Computed values

When InGa5AsSb5 (Cm) is calculated with DFT (PBE), the ΔEf is -0.2 eV atom⁻¹.
When ScInN2 (Pmn21) is calculated with DFT-LDA, the ΔEf is -1.1 eV atom⁻¹.
We ran MACE-MPA-0 (machine-learned potential) on AgMnP (P-62m, No. 189) and found that its ΔEf is 0.1 eV atom⁻¹.
We ran DFT (PBE) on MoFeNi2 (P4/mmm, No. 123) and found that its ΔEf is 0.0 eV atom⁻¹.
When KLaTi2O6 (P4/mmm, No. 123) is calculated with MACE-MPA-0 (machine-learned potential), the ΔEf is -3.2 eV atom⁻¹.
We ran LAK on BePbF4 (Pnma, No. 62) (remark: doubtful: it includes the strain energy of another functional's geometry) and found that its ΔEf is -3.1 eV atom⁻¹.
We ran DFT (PBEsol) on ZnPbSe2 (R-3m, No. 166) and found that its ΔEf is -0.4 eV atom⁻¹.
When WFeB (Fmmm) is calculated with r2SCAN meta-GGA (remark: doubtful: it includes the strain energy of another functional's geometry), the ΔEf is -0.1 eV atom⁻¹.
We ran DFT (PBEsol) on Na2CoGeO4 (P-3m1, No. 164) and found that its ΔEf is -1.1 eV atom⁻¹.
We ran PBE+U on GdWC2 (Pnma, No. 62) and found that its ΔEf is -0.2 eV atom⁻¹.
When ordered NiSi0.25Ge0.75 (Pm, No. 6) is calculated with DFT (PBE), the ΔEf is -0.4 eV atom⁻¹.
We ran r2SCAN meta-GGA on InCuAl2O4 (P-6m2, No. 187) and found that its ΔEf is -2.3 eV atom⁻¹.
We ran PET-OMat-S (machine-learned potential) on LaGa2N3 (P-3m1, No. 164) and found that its ΔEf is -0.3 eV atom⁻¹.
When NbSi7C8 (P3m1, No. 156) is calculated with SevenNet-l3i5 (machine-learned potential), the ΔEf is -0.2 eV atom⁻¹.
When rock-salt scandium bismuthide (Fm-3m, No. 225) is calculated with DFT (PBE), the ΔEf is -0.7 eV atom⁻¹.
When TiV (Pmmn, No. 59) is calculated with DFT (PBEsol), the ΔEf is 0.2 eV atom⁻¹.